Calculated properties

Crystal, Space group, Case, Functional, Remark, Result
tetragonal Si2V3, P4/mbm, "wavelength: 633, thickness: 10", "PBEsol, from the optical spectrum", -, plasma frequency of the Drude term 3.35 eV
triclinic Cl5ORbW, P1, -, r2SCAN+rVV10, -, ΔE_f -1.64 eV atom⁻¹
In2MoS2, P-6m2, -, r2SCAN+rVV10, -, ΔE_f -0.58 eV atom⁻¹
Ti2CH, P3m1, -, r2SCAN, -, V/N 10.2 A^3/atom
orthorhombic CaH8Re, Imm2, -, r2SCAN, -, "frequency of the highest optical mode at q = 0 neglecting LO–TO splitting 2109 cm-1; lowest optic-mode frequency ω_opt,min -779 cm-1"
CsHfF5, Amm2, -, r2SCAN, -, calculated density 5.34 g/cm3
Mg6NiSi2, P-62m, -, PBE, -, calculated density 2.62 g/cm3; energy relative to competing phases 118 meV atom⁻¹; cohesive energy 2.63 eV atom⁻¹; density of states at the Fermi energy 0.39 per eV per atom
trigonal Cd2Sb2Sr, P-3m1, -, r2SCAN+rVV10, -, calculated density 6.11 g/cm3; energy relative to competing phases -60 meV atom⁻¹; cohesive energy 2.68 eV atom⁻¹
orthorhombic HfNPdZr, Cmcm, -, r2SCAN, -, spin polarization P of the electric current (P < 0 for minority spin) 0.0 %; minimum directional plasma frequency 3.63 eV; ħω_p (largest principal component) 4.67 eV; ρ_0λ 12.2 10⁻¹⁶ Ω m²; ρ × λ (best axis) 10.5 10⁻¹⁶ Ω m²; resistivity times electron mean free path along the axis where the product is largest 15.5 10⁻¹⁶ Ω m²
hexagonal Be3Pd2Y, P6/mmm, -, r2SCAN, -, highest magnetic moment on any atom 0.07 Bohr magnetons; saturation magnetization 0.05 T; unsigned degree of spin polarisation at E_F 15 %
orthorhombic AlNaTe2, Pna2_1, -, r2SCAN+rVV10, -, V/N 31.5 A^3/atom
hexagonal Ni3Th7, P6_3mc, -, r2SCAN, -, magnetization M 0.00 μB per atom
NiAs-type ScTe, P6_3/mmc, -, PBEsol, -, phonon-limited electrical resistivity at room temperature in the lowest-resistivity direction 34.92 μΩ cm; resistivity anisotropy ρ_max/ρ_min 1.60; ρ_ph(77 K) from Ziman's resistivity formula 8.07 μΩ cm; temperature coefficient of resistivity (TCR) due to electron-phonon scattering at room temperature 0.36 % per K; τ_Drude(300 K) 10.1 fs; plasma frequency (PBEsol) 3.23 eV
tetragonal BInPbSe4, I-4, -, r2SCAN+rVV10, -, calculated E_g (direct) 1.99 eV
rhombohedral CN3Zr4, R-3m, -, PBEsol, -, ΔE_f -1.70 eV atom⁻¹
tetragonal GaNi5PdTe2, I4mm, -, r2SCAN, the magnetic order is undecided, magnetization M 0.01 μB per atom